## reaction Ru(hfac)2(CO)* → Ru(hfac)2* + CO* on Ru(0001), hfac: hexafluoroacetylacetonate
optB88-vdW//rev-vdW-DF2 results
remark: this method puts whole depositions too far uphill
reaction energy (each species adsorbed separately): -0.26 eV

## clean TiN(100) surface, surface N atom (bonded to 5 Ti, and to Ta of the adsorbate; 0.2 Å above the adsorbate-free surface's top heavy atom) beside intact adsorbed Ta(NMe2)5, coverage 0.86 per nm²
r²SCAN ΔSCF on r²SCAN+rVV10 geometries results
remark: its lab check passed, but had no case like this
core-level N 1s binding energy (from the Fermi level, calibrated to one measured line): 397.63 eV
core-level N 1s binding-energy shift (relative to the substrate's own line): 0.41 eV
initial-state part of the N 1s shift (relative to the substrate's own line): 0.42 eV
final-state (screening) part of the N 1s shift (relative to the substrate's own line): -0.01 eV